Simulation summary

MgHg$_2$Zn$_2$S$_5$ (I-4m2) by PET-MAD-S 1.6 (machine-learned potential) → B$_0$ 63 GPa
Si$_2$Ge$_3$C (Imm2), (001) plane strained biaxially by +0.5% by HSE06 (remark: doubtful) → theoretical band-gap energy 0.27 eV
BeHg2ZnS4 (P3m1) by PET-OMAD-S (machine-learned potential) → G$_H$ 23.56 GPa, VRH-averaged elastic modulus E 63.20 GPa, elastic stiffness coefficient c$_{11}$ 85.09 GPa, elastic stiffness coefficient c$_{12}$ 47.60 GPa, elastic stiffness coefficient c$_{13}$ 49.58 GPa, elastic stiffness coefficient c$_{33}$ 153.4 GPa
Nb2V3Fe (R-3m), -1.5% biaxial strain in the (0001) plane by PBEsol → lowest optical-branch frequency at the BZ center (negative for an imaginary mode) 157.9 cm^-1
Sn$_2$Ge$_2$S$_3$Se (Cm), (001) plane strained biaxially by -1% by PET-OMat-S (machine-learned potential) → cell volume per atom 24.0 Å³ per atom
delafossite silver aluminum oxide (R-3m), (0001) plane strained biaxially by -1.6% by r2SCAN → cell parameter a 2.833 Å, unit-cell edge length c 18.46 Å, density ρ 6.477 g/cc, ⟨d$_{NN}$⟩ 1.952 Å, shortest O nearest-neighbour distance 1.899 Å, maximum distance from O to its first-shell neighbors 2.111 Å; vs experimental value: unstrained AgAlO2 (R-3m): a = 2.89, c = 18.27 Å
CdHg$_2$ZnS$_3$Se (Pm) by MACE-MPA-0 (machine-learned potential) → aggregate shear-wave velocity V$_S$ 1.653 km/s, Debye temperature (elastic) 187.0 K
FeIr5 (Cmmm), +2.4% uniaxial strain along [100] by r2SCAN → theoretical band-gap energy 0.00 eV